Computed values

K4ZnSb2 (R-3m, rhombohedral) | PET-OMAD-S (machine-learned potential) | E_form: -0.4 eV per atom
Mn2N (P63/mmc, hexagonal), under biaxial strain of +1.2% in the (0001) plane | PBEsol | calculated energy band gap: 0.0 eV